DFT results

* NiPdSi4 (space group #123): r²SCAN (remark: doubtful: the cell and its end members may not have kept one structure) mixing energy relative to NiSi2 and PdSi2 in the Fm-3m structure 15.22 meV atom⁻¹